Simulation summary

Bi4Te3 (R-3m, rhombohedral)
functional: r²SCAN+D3(BJ)
crystallographic density Dx: 8.258 g/cc
average nearest-neighbour interatomic distance: 3.089 Å
length of lattice vector a: 4.442 Å
lattice constant c: 86.04 Å
first-shell ⟨d⟩ at the Bi site: 3.125 Å
observed: Bi4Te3 (pilsenite, R-3m): density 8.45 g/cm³

Mn-Fe-Pt-Co compound Mn3Fe3PtCo (P4mm, tetragonal)
functional: PBEsol+DMFT
largest screened d-shell local moment in the paramagnetic phase: 1.280 Bohr magnetons
max. instantaneous d moment: 2.297 Bohr magnetons
quasiparticle mass enhancement: 2.514